crystal, symmetry, case, theory, remark, result
rhombohedral ordered Mg0.25Cd0.75Te, "R3m, #160", "(11-20) surface, d_slab = 11.5 Å", PET-OMat-S (machine-learned potential), -, surface energy per unit area 0.22 J/m2
hexagonal strontium arsenide SrAs, "P-62m, #189", "(10-10) surface, d_slab = 7.1 Å", PBEsol, -, surface energy per unit area 0.89 J/m2
tetragonal ordered Ga0.5Al0.5P, "P-4m2, #115", "Si atom occupying a Ga lattice site (Si(Ga)), site fraction 1/8", MACE-MPA-0 (machine-learned potential), -, ΔE_sub 0.87 eV
hexagonal hafnium telluride HfTe2, "P6_3mc, #186", "2D form, 3-layer stack", PBE+D3(BJ), -, workfunction 4.71 eV
trigonal Sn4Ge8Se3STe8, "P3m1, #156", -, PBE0, doubtful: it includes the strain energy of another functional's geometry, energy relative to the composition-weighted average of SnGe2SeTe2 and SnGe2STe2 in their P3m1 forms 0.350 meV atom⁻¹
orthorhombic Ta-Mo compound Ta3Mo2, "Fmmm, #69", -, PBEsol, -, formation energy from the elements -0.06 eV atom⁻¹
trigonal Sn2GeSeTe2, "P3m1, #156", "(11-20) surface, d_slab = 6.4 Å", PBEsol, -, valence band maximum below the vacuum level 4.52 eV
GaCl3, C2/m, -, PBE+D3(BJ), -, cell volume per atom 23.3 Å³ per atom